compound	system	method	result
Au_4 cluster on monolayer MoTe₂	lowest-energy non-flat-lying structure	r²SCAN+rVV10	shortest Au-Au distance within the cluster 2.52 Å; shortest distance to a surface Te atom 2.53 Å; net Bader charge on the cluster -0.52 e; net Hirshfeld spin moment on the cluster 0.0 μB; adhesion energy against the free cluster frozen in this shape (positive if bound) 2.98 eV
1T-PtSe₂-monolayer-supported Au2 cluster	most stable isomer lying flat on the surface	r²SCAN+rVV10	shortest Au-Au distance within the cluster 2.58 Å; shortest distance to a surface Se atom 2.60 Å; net Bader charge on the cluster -0.07 e; net Hirshfeld spin moment on the cluster 0.0 μB; adhesion energy against the free cluster frozen in this shape (positive if bound) 1.63 eV